RbCl5 (#194) was studied in HSE06, on the structure from r²SCAN+rVV10, of the electrons alone, at long wavelengths, where its refractive index from the HSE06 hybrid functional equals 1.915 and its Δn (HSE06) equals 1.111. Within DFT-HSE06, Rb2O (#62) is found to have a theoretical direct band gap of 3.39 eV.